Calculated properties

PBEsol, at 300 K with vibrations, on the crystal relaxed again in that gives LiLuF<sub>4</sub> (LuLF) [I4<sub>1</sub>/a] a volume per atom of 11.7 Å³/atom.